Calculated properties

compound, case, method, remark, sublimation enthalpy ΔH_sub at 298 K [kJ/mol]
the sublimation 1/3 Sn3(Me)6S3(s) → SnC2H6S(g), "molecular crystal, space group P43212, 4 formula units per primitive cell", r2SCAN-D4//rev-vdW-DF2, the same calculation in rev-vdW-DF2 missed its lab check on differences between like compounds, 210.0